Formula  Symmetry  Functional  Remark  Energy of mixing from AgCl and AgBr in the Fm-3m structure [meV/atom]
Ag4BrCl3  Pm-3m  B3LYP  doubtful: it includes the strain energy of another functional's geometry  3.534